DFT results

formula & symmetry & system & functional & remark & result \\
\hline
Hg₃CdGe₂Te₈ & C2, no. 5 & - & r²SCAN & - & volume 35.3 Å³/atom \\
Zn₄Mg₅(100) slab & I4/mmm, no. 139 & 13.1 Å thick layer & r²SCAN & - & work function 3.65 eV \\
Zr3TiTe8 & R-3m & - & LDA & doubtful: it includes the strain energy of another functional's geometry & formation energy -0.79 eV/atom \\
Co₂LaAsN & Cmcm, no. 63 & - & HSEsol & - & largest spin moment on one atom 1.953 μB \\
TaV5C4 & C2/m & - & PBEsol & - & lowest optical phonon at the zone centre (negative if imaginary) 157.5 cm⁻¹ \\
MgPt₇Ge₂Bi₂ & Fmmm, no. 69 & - & optB88-vdW & - & density of states within about 0.4 eV of the Fermi level 0.531 states/eV per atom \\
IrCaB & C2/m, no. 12 & point defect Hf_Ca, 1 in every 12 substituted & r²SCAN & - & lattice constant a 6.754 Å; lattice constant b 8.795 Å; lattice constant c 7.121 Å; mean distance from the doped site to its 17 nearest neighbours 3.166 Å; change in volume per atom -1.794 % \\
Al₃Rh(0001) slab & P6₃/mmc, no. 194 & 15.5 Å thick layer & PBEsol & - & surface energy 1.58 J/m2 \\